Simulation summary

Q: What does LDA give for a (010) slab of monoclinic Fe1 Ni1 Se4 (space group P2₁/c, no. 14) (11.6 Å film)?
A: The average DOS within approximately ±0.2 eV of the Fermi level is 0.625 states/eV per atom and the maximum spin magnetic moment on a single atom is 0.000 Bohr magnetons.

Q: What does r²SCAN+SOC give for a (100) slab of tetragonal N1 Sb2 Sr4 (space group I4/mmm, no. 139) (7.5 Å film)?
A: The work function Φ is 3.18 eV.

Q: What does GGA-PBEsol give for neutral B in an interstitial position (Bᵢ) in monoclinic O4 Pt1 Ru1 (space group P2₁/c, no. 14) (24-atom cell, from the pure elements)?
A: The energy of formation is -0.66 eV.

Q: What does HSE give for a (112̄0) slab of 4H-Ag (4.3 Å film)?
A: The computed band gap E_g is 0.00 eV.
In the lab, bulk Ag (Fm-3m) shows a band gap of 0 eV (a metal, no gap).

Task: estimate the r²SCAN result for a Ga-for-Zn substitution (GaZn) (site 3 of 6) in monoclinic Mg1 O7 Zn6 (space group Cm, no. 8) (1 in 18).
Answer: computed maximum gap around the Fermi energy 1.408 eV and computed energy gap between occupied and unoccupied states 0.000 eV

Q: What does GGA-PBEsol give for rhombohedral Ba1 Cu2 In1 (space group R3̄m, no. 166)?
A: The average DOS within approximately ±0.2 eV of the Fermi level is 0.577 states/eV per atom, the average v_F is 5.176 10⁵ m/s, the isotropic shear modulus μ (Hill approximation) is 20.12 GPa, the VRH Young's modulus is 53.19 GPa, the elastic stiffness c11 is 111.5 GPa and the elastic stiffness c12 is 55.31 GPa.

Q: What does r²SCAN give for a neutral Ir vacancy (VIr) in rhombohedral Cu3 Ir2 Mo3 (space group R32, no. 155) (32-atom cell)?
A: The average DOS within approximately ±0.4 eV of the Fermi level is 0.692 states/eV per atom.

Q: What does r²SCAN+D3(BJ)-ATM+SOC give for a P-for-C substitution (PC) (next to 6 Ti) in rhombohedral C2 N2 Nb1 Ti3 (space group R3m, no. 160) (1 in 8)?
A: The average DOS within approximately ±0.4 eV of the Fermi level is 0.361 states/eV per atom.